Within r2SCAN+rVV10, a wurtzite Al0.67Sc0.33N(0001) capacitor with short-circuited Rh(111) electrodes (8 cation planes thick, ordered alloy with zigzag chains of the rarer cation, fcc Rh strained to fit the film, abrupt single-domain model, polarized from bottom to top, with one N moved from the film's outermost layer into the electrode at the top interface, one per 83 Å², neutral cell) (remark: not checked against measurements) is found to have a reaction energy for nitrogen transfer from the film into the electrode of 2.76 eV, a Bader electron transfer from the defect to the bottom electrode atoms of 0.06, a Bader electron transfer ΔN (defect → top-electrode atoms) of 0.66, a Bader atomic charge of the relocated N of -0.73 e and a depth of the relocated N measured from the electrode's first metal plane into the electrode of 1.29 Å.